DFT results

Formula & Symmetry & Case & Functional & Remark & Result \\
\hline
β-Ga2O3 & C2/m & vanadium dopant on a gallium site, most favourable atomic arrangement for each defect charge & DD-r²SCAN & not checked against measurements & relaxation volume ΔV_rel of the +1 charge state, Fermi energy at the valence band edge -0.6 Å^3; relaxation volume in charge state +1 with the Fermi level at the conduction band minimum 6.5 Å^3 \\
3C-SiC & F-43m & silicon vacancy neighboring an aluminum dopant on a silicon site, most stable configuration on the diffusion path & r²SCAN & the pair may not be bound; not checked against measurements & relaxation volume ΔV_rel of the -1 charge state, Fermi energy at the valence band edge -5.7 Å^3; relaxation volume in charge state -1 with the Fermi level at the conduction band minimum -5.3 Å^3 \\